formula & symmetry & case & functional & result \\
\hline
Ba$_2$TiSnO$_6$ & P4/mmm & +1.2% uniaxial strain parallel to [001] & r2SCAN & unit cell dimension a 5.727 angstrom; c 4.128 angstrom; ρ 6.590 g cm⁻³; mean distance to the closest neighbouring atom 2.179 angstrom; minimum first-shell distance around Ti 1.974 angstrom; maximum distance from Ti to its first-shell neighbors 2.064 angstrom \\
VAsCl & Amm2 & (100)-plane biaxial strain: -4.5% & PBE+D3(BJ) & unit cell dimension a 13.51 angstrom; cell length b 2.978 angstrom; c 4.904 angstrom; ρ 5.433 g cm⁻³; mean distance to the closest neighbouring atom 2.454 angstrom; minimum first-shell distance around As 2.564 angstrom \\